First-principles data

## otherwise clean Si(001)-2×1 at ε∥ = +3.0%, reaction Cl* + H* → HCl(g) (recombinative desorption) at neighbouring atoms of two dimers in one row (Si-Cl and Si-H), 2.51 nm² cell
transition-state theory on RPBE//r2SCAN+rVV10 results
remark: r2SCAN+rVV10 missed its lab check on barriers; a bare dimer is flat rather than buckled in some state; a lower path may exist; on this stretched face a flat dimer may be lower; the products lie above the transition state; the saddle may be that of another motion
base-10 logarithm of the barrier-crossing rate constant in s⁻¹ at 400 °C: -2.4
base-10 logarithm of the barrier-crossing rate constant in s⁻¹ at 600 °C: 1.3
base-10 logarithm of the barrier-crossing rate constant in s⁻¹ at 800 °C: 3.7
base-10 logarithm of the barrier-crossing rate constant in s⁻¹ at 1000 °C: 5.3